First-principles data

- Y2Ni6Al3Tl (C2/m): DFT-LDA density of electronic states g(E) within roughly 0.4 eV on either side of the Fermi level 0.763 states/eV per atom
- AgW (No. 67), (100) slab, thickness t = 4.7 Å: v2-sregTM work function 4.30 eV
- Mg₅P₈ (No. 12), neutral magnesium antisite on the phosphorus site (MgP) (site 1 of 3), 26 atoms per supercell: rSCAN calculated largest spacing between adjacent energy levels near the Fermi level 0.321 eV, calculated E_LUMO − E_HOMO 0.000 eV
- Rh₄Cr, film with its surfaces parallel to the (110) planes, around 13 Å thick, {210} surface in the parent cubic setting: GGA-PBEsol net spin moment 0.24 μ_B/atom
- TaSi₂ (tantalum disilicide) (No. 153), lithium on the silicon site (LiSi), sublattice concentration 1/18: GGA-PBEsol substitutional energy 1.16 eV
- ZrSc₅Sb₆ (No. 12), (010) slab, thickness t = 18.4 Å: r²SCAN density of electronic states g(E) within roughly 0.2 eV on either side of the Fermi level 0.299 states/eV per atom
- Sn2Ge8SeS5Te4 (Amm2): r²SCAN avg. NN distance (S) 2.408 Å
- Pt2Si3 (P63/mmc), Rh substituting for Si (6-fold site), 1 in 18: r²SCAN density of electronic states g(E) within roughly 0.4 eV on either side of the Fermi level 0.298 states/eV per atom
- ferroelectric LiTaO3 (R3c), Co substituting for Li, 1 in 8: r2SCAN+rVV10 total spin magnetic moment of the cell 2 μ_B, maximum spin magnetic moment on a single atom 2.012 μ_B
- AgLi₃Sc₄Se₈ (No. 82): GGA-PBEsol atomic volume 20.6 Å3/atom
- GaAlNiIr₂Zr₃Mg (No. 6): r²SCAN ρ 9.007 g cm⁻³, average nearest-neighbor distance ⟨d_NN⟩ 2.614 Å, cell angle beta (conventional cell) 119.8 deg, mean separation ⟨d⟩ between aluminum and its 2 closest neighbors 2.428 Å, mean separation ⟨d⟩ between gallium and its 2 closest neighbors 2.441 Å
- Al₃Ga₂PAs₄ (No. 44), neutral aluminum antisite on the arsenic site (AlAs) (site 2 of 4), relative to the pure elements, supercell of 30 atoms: OFR2 (remark: doubtful: it includes the strain energy of another functional's geometry) E_f 3.17 eV